With r²SCAN+D3(BJ), we obtain for As on the Ge site (site 3 of 4) in Ge4Si3C3 (Cm) (1 out of 12) a density of states within about 0.4 eV of the Fermi level of 0.200 states/eV per atom.

With GGA-PBEsol, we obtain for SnInAuAg5 (I212121) (remark: doubtful) a density of states within about 0.4 eV of the Fermi level of 0.311 states/eV per atom.

With GGA-PBEsol, we obtain for the neutral Mo self-interstitial in Mo2Ti2CN (I-4m2) (30 atoms per supercell) a density of states within about 0.4 eV of the Fermi level of 0.601 states/eV per atom.

Calculations on Ba3Ti2NbO9 (P-3m1) with RPBE yield a density of states within about 0.4 eV of the Fermi level of 0.197 states/eV per atom.

With DFT-LDA, we obtain for ReWS2Se2 (Pm) a density of states within about 0.4 eV of the Fermi level of 0.382 states/eV per atom.

With GGA-PBEsol, we obtain for SnSi3CGe3 (P3m1) a density of states within about 0.4 eV of the Fermi level of 0.077 states/eV per atom.

Calculations on Pb on the Al site (next to 4 Al, 5 Ta and 3 Ti) in Al2TaTi (C2/m) (1 out of 18) with r²SCAN yield a density of states within about 0.4 eV of the Fermi level of 0.538 states/eV per atom.

With WC, we obtain for a neutral Si vacancy (7-fold site) in FePdSi4 (R-3m) (24-atom cell) a density of states within about 0.4 eV of the Fermi level of 0.465 states/eV per atom.

With GGA-PBEsol, we obtain for Mn on the Ti site in cubic TiC (1 out of 16) a density of states within about 0.4 eV of the Fermi level of 0.189 states/eV per atom, a spin polarisation near the Fermi level of 5.75 %, a net spin moment of the cell of 2.429 μB and a largest spin moment on one atom of 1.960 μB.

With DFT-LDA, we obtain for a neutral vacancy on the Hf sublattice in NbHfCN (R3m) (28 atoms per supercell) a density of states within about 0.4 eV of the Fermi level of 0.260 states/eV per atom.

Calculations on an atomically thin sheet of NbSSe with GGA-PBE (remark: doubtful) yield a density of states within about 0.4 eV of the Fermi level of 0.522 states/eV per atom.

Calculations on a neutral vacancy on the In sublattice in Al3GaIn2As6 (C2/m) (36 atoms per supercell) with GGA-PBE yield a density of states within about 0.4 eV of the Fermi level of 0.370 states/eV per atom.

Calculations on P substituting for C (site 1 of 3) in Ta4VC5 (R-3m) (6.67% P) with GGA-PBE yield a density of states within about 0.4 eV of the Fermi level of 0.408 states/eV per atom.

Calculations on Ru2CaSrO6 (I-42m) with GGA-PBE yield a density of states within about 0.4 eV of the Fermi level of 0.535 states/eV per atom, a spin polarisation near the Fermi level of -25.04 % and a largest spin moment on one atom of 0.900 μB.

Calculations on TiHfSSe3 (C2/m) with DFT-LDA yield a density of states within about 0.4 eV of the Fermi level of 0.271 states/eV per atom.

Calculations on Pd2SiGe (P21) with r²SCAN (remark: doubtful: the average over energy may be far from the value at the Fermi level itself, and can even change the other way) yield a density of states within about 0.4 eV of the Fermi level of 0.315 states/eV per atom.

Calculations on petříčekite (CuSe2) with r²SCAN yield a density of states within about 0.4 eV of the Fermi level of 0.482 states/eV per atom.

With GGA-PBE, we obtain for Al on the Si site (site 4 of 4) in MoW3Si8 (P2/m) (1 out of 16) (remark: doubtful) a density of states within about 0.4 eV of the Fermi level of 0.182 states/eV per atom.

With DFT-LDA, we obtain for neutral Si on the Ge site in MoWGeSi3 (P4mm) (24 atoms per supercell) a density of states within about 0.4 eV of the Fermi level of 0.153 states/eV per atom.

With GGA-PBE, we obtain for Pb on the Sb site (next to 4 Bi, 2 Sb and 6 Yb) in BiYbSb (Amm2) (1 out of 12) a density of states within about 0.4 eV of the Fermi level of 1.341 states/eV per atom.

Calculations on C5Si7 (P3m1) with DFT-LDA yield a density of states within about 0.4 eV of the Fermi level of 0.178 states/eV per atom.

Calculations on As on the Se site in a sheet of VSe2 (As doping level: 4.17%) with GGA-PBE yield a density of states within about 0.4 eV of the Fermi level of 0.605 states/eV per atom, a spin polarisation near the Fermi level of 5.74 %, a net spin moment of the cell of 6.997 μB and a largest spin moment on one atom of 0.665 μB.

Calculations on Mn on the Zr site in Ta4ZrC5 (R-3m) (1 out of 4) with GGA-PBE yield a density of states within about 0.4 eV of the Fermi level of 0.319 states/eV per atom, a spin polarisation near the Fermi level of 3.63 %, a net spin moment of the cell of 2.587 μB and a largest spin moment on one atom of 2.502 μB.

With r²SCAN, we obtain for Ag on the Li site (site 1 of 2) in AlCuLi6 (P-6m2) (Ag doping level: 16.7%) a density of states within about 0.4 eV of the Fermi level of 0.319 states/eV per atom.